Task: estimate the one-shot HSE06 on r2SCAN+rVV10 orbitals and geometries result for a slab model of the tetragonal HfO$_{2}$ (100) surface (P42/nmc, free-standing, 8 cation layers) (indices for (a, b, c) = (3.6, 3.6, 5.2) Å, substitutional NH on O sites, 1 per 37 Å² on each side) (remark: not checked against measurements; the film left that phase as it relaxed, and what it became depends on the search; rough, as the bare film leaves this phase).
Answer: substitution energy relative to the clean slab, per O replaced by NH, with NH$_{3}$ as reactant and H$_{2}$O as by-product (negative if exothermic) 1.136 eV

Task: estimate the r2SCAN+rVV10 result for a slab model of the orthorhombic Pca21 ZrO$_{2}$ (001) surface (free-standing, 6 cation layers) (27 Å² surface cell with 1 N on the positive face and 1 F on the negative, each in place of one O, polar along [001]) (remark: not checked against measurements; rough, as the bare film leaves this phase).
Answer: energy change from the bare film (per pair of charges put on the faces, taking up HF and NH3 and giving off H2O, negative if favorable) 1.771 eV

Task: estimate the LDA on r2SCAN+rVV10 geometries result for a slab model of the orthorhombic Pca21 Hf$_{0.5}$Zr$_{0.5}$O$_{2}$ (001) surface (free-standing, 6 cation layers) (spontaneous polarization along c, Hf and Zr on alternating atomic planes, positive surface decorated with Cl⁻ and negative surface with H⁺, each at 1 per 26 Å²) (remark: not checked against measurements; rough, as the bare film leaves this phase).
Answer: reaction energy ΔE per +/− charge pair deposited on the surfaces of the adsorbate-free slab, with HCl as reactant (negative if downhill) -2.254 eV